DFT results

Task: estimate the HSE06 result for TiAuAl (space group Cmcm) (remark: doubtful: the average over energy may be far from the value at the Fermi level itself, and can even change the other way).
Answer: density of states within about 0.4 eV of the Fermi level 0.539 states/eV per atom

Task: estimate the HSE06 result for neutral Rh_{In} in tetragonal Zr2Rh2In (space group P4/mbm, #127) (30-atom cell).
Answer: density of states within about 0.4 eV of the Fermi level 0.527 states/eV per atom

Task: estimate the r²SCAN result for trigonal TaSn2 (space group P3_212, #153).
Answer: density of states within about 0.4 eV of the Fermi level 0.403 states/eV per atom

Task: estimate the HSE06 result for neutral Pd_{Bi} in tetragonal Pd9ZnBi2 (space group P4/mmm, #123) (24-atom cell).
Answer: density of states within about 0.4 eV of the Fermi level 0.508 states/eV per atom

Task: estimate the LDA result for Hf3ZrS7Te (space group Pm).
Answer: density of states within about 0.4 eV of the Fermi level 0.144 states/eV per atom

Task: estimate the r²SCAN result for Ti2Pt9In (space group P4/mmm).
Answer: density of states within about 0.4 eV of the Fermi level 0.391 states/eV per atom

Q: What does rMS-RPBEl give for a neutral Sb vacancy in Ag6InSb (space group P4/mmm) (32-atom cell)?
A: The density of states within about 0.4 eV of the Fermi level is 0.273 states/eV per atom.

Q: What does optB88-vdW give for neutral Mo_{Ta} (next to 2 Mo and 6 W) in triclinic Ta3W3Mo2 (space group P-1, #2) (32-atom cell)?
A: The density of states within about 0.4 eV of the Fermi level is 0.493 states/eV per atom.

Task: estimate the r²SCAN result for Co_{Fe} (next to 12 Fe and 2 Si) in tetragonal Fe2Si (diiron silicide) (space group P4/mmm, #123) (1 in 16).
Answer: density of states within about 0.4 eV of the Fermi level 0.488 states/eV per atom, spin polarisation near the Fermi level -35.14 %, net spin moment of the cell 21.9 μB and largest spin moment on one atom 2.879 μB

Task: estimate the MGGAC result for Te_{Po} in cubic Ba2CuPoO6 (space group Fm-3m, #225) (1 in 4).
Answer: density of states within about 0.4 eV of the Fermi level 0.264 states/eV per atom

Task: estimate the HSE06 result for Ba_{K} in tetragonal KTiF2Cl2 (space group P4/mmm, #123) (1 in 4).
Answer: density of states within about 0.4 eV of the Fermi level 0.138 states/eV per atom, spin polarisation near the Fermi level 100 %, net spin moment of the cell 5 μB and largest spin moment on one atom 0.955 μB

Task: estimate the PBEsol result for B_{N} in hexagonal Ti4ZnInN2 (space group P-6m2, #187) (1 in 8).
Answer: density of states within about 0.4 eV of the Fermi level 0.481 states/eV per atom

Task: estimate the HSE06 result for neutral V_{C} (site 1 of 3) in monoclinic Sc8C5 (space group C2/m, #12) (26-atom cell).
Answer: density of states within about 0.4 eV of the Fermi level 0.455 states/eV per atom

Task: estimate the vdW-DF3-opt1 result for Mn_{Ti} in rhombohedral Ti2Nb2C3N (space group R-3m, #166) (1 in 8).
Answer: density of states within about 0.4 eV of the Fermi level 0.357 states/eV per atom

Task: estimate the HSEsol result for Al substituting for Si in LaV2Si2C (space group P4/mmm) (1 in 8).
Answer: density of states within about 0.4 eV of the Fermi level 0.386 states/eV per atom

Q: What does r²SCAN-L give for a neutral H interstitial in LaRhAl5 (space group P4/mmm) (28-atom cell)?
A: The density of states within about 0.4 eV of the Fermi level is 0.308 states/eV per atom.